Task: estimate the DD-PBE0 on HSE06 geometries result for a nearest-neighbor Ga_{Al}–V_{O} pair in theta-aluminum oxide (charge -1, spin 1/2, on the Al site with 4 O at a mean 1.77 Å and the O site with 3 Al at a mean 1.79 Å, about C1 symmetry, nucleus: Al with 5 O at 1.89 to 2.05 Å, with the most spin) (remark: the isotropic part lacks core polarization).
Answer: a_iso(²⁷Al) 658 MHz and ²⁷Al anisotropic hyperfine constant b (A∥ = a + 2b) 23.0 MHz

Task: estimate the PBEsol on HSE06 geometries result for C on N's site next to Ca on Al's site in wurtzite AlN (P63mc) (charge +1, spin 1/2, about Cs symmetry, nucleus: Al with 3 N at 1.87 Å and 1 C at 1.97 Å, 3.3 Å from the atom with the most spin) (remark: this charge is never the stable one; the isotropic part lacks core polarization).
Answer: a_iso(²⁷Al) 0.64 MHz and ²⁷Al anisotropic hyperfine constant b (A∥ = a + 2b) -0.08 MHz